{"compound": "an isolated pair of neutral Ga and Tc atoms", "system": "lowest electronic state found, spin-unrestricted", "method": "scalar-relativistic r2SCAN", "remark": "spin-contaminated, so the true ground state's may differ", "net number of unpaired spins at a separation of 2.2 Å": 4}
{"compound": "two-atom system of uncharged As and Ba in free space", "system": "lowest electronic state found, spin-unrestricted", "method": "scalar-relativistic CCSD(T)", "remark": "unlike r2SCAN's", "net number of unpaired spins at a separation of 0.7 Å": 1}
{"compound": "two-atom system of uncharged Xe and Pb in free space", "system": "lowest electronic state found, spin-unrestricted", "method": "scalar-relativistic MP2", "remark": "unlike r2SCAN's", "net number of unpaired spins at a separation of 0.6 Å": 2, "net number of unpaired spins at a separation of 0.7 Å": 2}
{"compound": "an isolated pair of neutral Se and Pt atoms", "system": "lowest electronic state found, spin-unrestricted", "method": "scalar-relativistic r2SCAN", "remark": "spin-contaminated, so the true ground state's may differ", "net number of unpaired spins at a separation of 0.35 Å": 0.00}
{"compound": "an isolated pair of neutral Ar and Fe atoms", "system": "lowest electronic state found, spin-unrestricted", "method": "scalar-relativistic CCSD(T)", "remark": "unlike r2SCAN's", "net number of unpaired spins at a separation of 1.6 Å": 4}
{"compound": "two-atom system of uncharged N and Lu in free space", "system": "lowest electronic state found, spin-unrestricted", "method": "scalar-relativistic PBE0", "remark": "unlike r2SCAN's", "net number of unpaired spins at a separation of 1.3 Å": 0.00, "net number of unpaired spins at a separation of 1.4 Å": 0.00, "net number of unpaired spins at a separation of 1.5 Å": 2, "net number of unpaired spins at a separation of 1.6 Å": 2}
{"compound": "an isolated pair of neutral He and Tl atoms", "system": "lowest electronic state found, spin-unrestricted", "method": "scalar-relativistic r2SCAN", "net number of unpaired spins at a separation of 2.4 Å": 1, "net number of unpaired spins at a separation of 2.6 Å": 1, "net number of unpaired spins at a separation of 2.8 Å": 1}
{"compound": "isolated Ag⁰–Ag⁰ atom pair", "system": "lowest electronic state found, spin-unrestricted", "method": "scalar-relativistic LDA", "remark": "unlike r2SCAN's", "net number of unpaired spins at a separation of 0.4 Å": 4, "net number of unpaired spins at a separation of 0.45 Å": 4, "net number of unpaired spins at a separation of 1.2 Å": 0.00}
{"compound": "two-atom system of uncharged Zr and Cs in free space", "system": "lowest electronic state found, spin-unrestricted", "method": "scalar-relativistic PBE0", "remark": "unlike r2SCAN's", "net number of unpaired spins at a separation of 0.45 Å": 3, "net number of unpaired spins at a separation of 1.5 Å": 3, "net number of unpaired spins at a separation of 1.6 Å": 3, "net number of unpaired spins at a separation of 2.6 Å": 3, "net number of unpaired spins at a separation of 2.8 Å": 3}
{"compound": "two-atom system of uncharged Cu and Nb in free space", "system": "lowest electronic state found, spin-unrestricted", "method": "scalar-relativistic r2SCAN", "net number of unpaired spins at a separation of 0.7 Å": 4, "net number of unpaired spins at a separation of 0.8 Å": 4, "net number of unpaired spins at a separation of 0.9 Å": 4, "net number of unpaired spins at a separation of 1 Å": 4, "net number of unpaired spins at a separation of 1.1 Å": 4, "net number of unpaired spins at a separation of 1.2 Å": 4}
{"compound": "two-atom system of uncharged Sn and Ba in free space", "system": "lowest electronic state found, spin-unrestricted", "method": "scalar-relativistic ωB97M-V", "remark": "unlike r2SCAN's", "net number of unpaired spins at a separation of 0.6 Å": 4}
{"compound": "two-atom system of uncharged Y and Lu in free space", "system": "lowest electronic state found, spin-unrestricted", "method": "scalar-relativistic LDA", "remark": "unlike r2SCAN's", "net number of unpaired spins at a separation of 1.2 Å": 0.00, "net number of unpaired spins at a separation of 1.8 Å": 0.00, "net number of unpaired spins at a separation of 2.2 Å": 0.00}
{"compound": "two-atom system of uncharged V and Hg in free space", "system": "lowest electronic state found, spin-unrestricted", "method": "scalar-relativistic ωB97M-V", "remark": "unlike r2SCAN's", "net number of unpaired spins at a separation of 0.6 Å": 1, "net number of unpaired spins at a separation of 1.2 Å": 3}
{"compound": "two-atom system of uncharged Na and Y in free space", "system": "lowest electronic state found, spin-unrestricted", "method": "scalar-relativistic MP2", "remark": "unlike r2SCAN's", "net number of unpaired spins at a separation of 0.6 Å": 0.00, "net number of unpaired spins at a separation of 1 Å": 2, "net number of unpaired spins at a separation of 1.1 Å": 2, "net number of unpaired spins at a separation of 1.2 Å": 2, "net number of unpaired spins at a separation of 1.3 Å": 2, "net number of unpaired spins at a separation of 3 Å": 2}
{"compound": "two-atom system of uncharged Na and Cl in free space", "system": "lowest electronic state found, spin-unrestricted", "method": "scalar-relativistic PBE0", "remark": "unlike r2SCAN's", "net number of unpaired spins at a separation of 0.125 Å": 2, "net number of unpaired spins at a separation of 0.15 Å": 2, "net number of unpaired spins at a separation of 0.2 Å": 2, "net number of unpaired spins at a separation of 0.25 Å": 2, "net number of unpaired spins at a separation of 0.3 Å": 2}
{"compound": "two-atom system of uncharged Ge and La in free space", "system": "lowest electronic state found, spin-unrestricted", "method": "scalar-relativistic r2SCAN", "net number of unpaired spins at a separation of 0.3 Å": 1, "net number of unpaired spins at a separation of 0.35 Å": 1, "net number of unpaired spins at a separation of 0.4 Å": 1, "net number of unpaired spins at a separation of 0.45 Å": 1, "net number of unpaired spins at a separation of 0.5 Å": 1, "net number of unpaired spins at a separation of 0.6 Å": 7}
{"compound": "two-atom system of uncharged Ne and Ba in free space", "system": "lowest electronic state found, spin-unrestricted", "method": "scalar-relativistic r2SCAN", "net number of unpaired spins at a separation of 0.2 Å": 0.00, "net number of unpaired spins at a separation of 0.25 Å": 0.00, "net number of unpaired spins at a separation of 0.3 Å": 0.00, "net number of unpaired spins at a separation of 0.4 Å": 2, "net number of unpaired spins at a separation of 0.45 Å": 4, "net number of unpaired spins at a separation of 0.5 Å": 4}
{"compound": "an isolated pair of neutral Hf and Bi atoms", "system": "lowest electronic state found, spin-unrestricted", "method": "scalar-relativistic r2SCAN", "remark": "spin-contaminated, so the true ground state's may differ", "net number of unpaired spins at a separation of 1.5 Å": 1, "net number of unpaired spins at a separation of 1.6 Å": 1, "net number of unpaired spins at a separation of 1.8 Å": 1}
{"compound": "two-atom system of uncharged Si and Mn in free space", "system": "lowest electronic state found, spin-unrestricted", "method": "scalar-relativistic PBE0", "remark": "unlike r2SCAN's", "net number of unpaired spins at a separation of 1.2 Å": 3}
{"compound": "two-atom system of uncharged Rb and Ru in free space", "system": "lowest electronic state found, spin-unrestricted", "method": "scalar-relativistic CCSD(T)", "remark": "unlike r2SCAN's", "net number of unpaired spins at a separation of 2.2 Å": 1}
{"compound": "two-atom system of uncharged Ga and Rh in free space", "system": "lowest electronic state found, spin-unrestricted", "method": "scalar-relativistic Hartree-Fock", "remark": "unlike r2SCAN's", "net number of unpaired spins at a separation of 1.8 Å": 2, "net number of unpaired spins at a separation of 2 Å": 2}
{"compound": "two-atom system of uncharged As and Se in free space", "system": "lowest electronic state found, spin-unrestricted", "method": "scalar-relativistic r2SCAN", "net number of unpaired spins at a separation of 0.25 Å": 1, "net number of unpaired spins at a separation of 0.3 Å": 1, "net number of unpaired spins at a separation of 0.35 Å": 1, "net number of unpaired spins at a separation of 0.4 Å": 1, "net number of unpaired spins at a separation of 0.45 Å": 1, "net number of unpaired spins at a separation of 0.5 Å": 1}
{"compound": "two-atom system of uncharged Li and Rh in free space", "system": "lowest electronic state found, spin-unrestricted", "method": "scalar-relativistic LDA", "remark": "unlike r2SCAN's", "net number of unpaired spins at a separation of 1.5 Å": 0.00}
{"compound": "two-atom system of uncharged F and La in free space", "system": "lowest electronic state found, spin-unrestricted", "method": "scalar-relativistic Hartree-Fock", "remark": "unlike r2SCAN's", "net number of unpaired spins at a separation of 0.4 Å": 4, "net number of unpaired spins at a separation of 0.6 Å": 4, "net number of unpaired spins at a separation of 1.2 Å": 2, "net number of unpaired spins at a separation of 1.3 Å": 2}